PBEsol run on MnPtO4 (space group I41md, tetragonal) (remark: not the ground state) finished: lowest zone-center optical phonon frequency (negative if imaginary) = -153.7 1/cm
HSE06 run on Zn2Ga2Sn (space group P-3m1, trigonal) (remark: doubtful: it relaxed to a cell whose proportions differ from the given one's by over 8%) finished: cell volume per atom = 20.5 Å3/atom
HSE06 run on ferroelectric LiNbO3 (space group R3c), +2.4% shear strain between [0001] and [1-100] finished: calculated smallest direct gap = 5.009 eV [experiment: unstrained LiNbO3 (R3c): smallest direct gap 4.3 eV (single crystal, 298 K, direct transition)]
r2SCAN+D3(BJ) run on zinc-blende beryllium sulfide (space group F-43m, cubic), +2% strain along the [110] axis, no transverse cell relaxation finished: energy relative to the unstrained structure = 3.326 meV per atom, tension-positive uniaxial stress = 3.902 GPa
r2SCAN0 run on CdCoSnSe4 (space group I-4, tetragonal) (remark: not the ground state) finished: magnetic moment = 0.43 μB/atom
HSE06 run on Ir2PdGa3 (space group P4/mmm) (remark: doubtful: it includes the strain energy of another functional's geometry) finished: formation energy = -0.64 eV per atom
HSE06 run on Y2ZnPt3 (space group R-3m, rhombohedral) finished: C33 = 257.6 GPa, C44 = 26.93 GPa, polycrystalline Poisson's ratio ν (Hill average) = 0.328, polycrystalline longitudinal sound velocity = 4.203 km s⁻¹, isotropic aggregate V_S = 2.126 km s⁻¹, elastic Debye temperature θ_D = 268.6 K
HISS run on BaRhPO6 (space group P312, trigonal) finished: hole effective mass (harmonic mean over directions) = 1.387 m₀, largest local magnetic moment (spin contribution) = 1.086 μB